Within DFT (PBEsol), the (110) C4Hf3Ti surface (space group P4/mmm, #123) (4.5 Å thick film) is found to have a mean distance to the nearest neighbour of 2.162 Å, a distance between the film's outermost nuclei of 2.241 Å and a shortest distance between two atoms of 2.016 Å. Within DFT (PBE), BaSr2PbO (space group P4/mmm) is found to have a mean distance to the nearest neighbour of 2.867 Å, a lattice constant a of 5.269 Å and a mean distance from Sr to its 2 nearest neighbours of 2.635 Å. the (11-20) S2SeZn3 surface (space group P3m1, #156) (5.8 Å thick film) was studied in DFT (PBEsol), where its mean distance to the nearest neighbour equals 2.290 Å, its distance between the film's outermost nuclei equals 4.355 Å and its shortest distance between two atoms equals 2.248 Å. the (110) N5Sc4Y surface (space group C2/m, #12) (9.1 Å thick film) was studied in DFT (PBEsol), where its mean distance to the nearest neighbour equals 2.091 Å, its distance between the film's outermost nuclei equals 8.154 Å and its shortest distance between two atoms equals 1.918 Å.